a-HfO2/1L-WSe2 heterostructure, W atom (bonded to 5 Se at 2.48 to 2.53 Å and 1 W at 3.14 Å; 2.6 Å from the defect's centre; 3.1 Å into the monolayer WSe2 from the other interface) at a Se vacancy (charge -2; 1.6 Å into the monolayer WSe2 from the interface) in a stack
functional: r2SCAN ΔSCF on HSE06+D3(BJ) geometries
remark: atoms' shifts narrowly missed their lab check; one small model of the interface
core-level W 4f binding-energy shift (relative to the mean line inside the monolayer WSe2 without the defect): -1.32 eV